NiNb2N4 (space group C2/m) was studied in r²SCAN, where its formation energy equals -0.72 eV/atom.
Within r²SCAN, the copper hafnium oxide Cu2HfO3 (space group C2/c) is found to have an atomic volume of 13.0 Å³ per atom.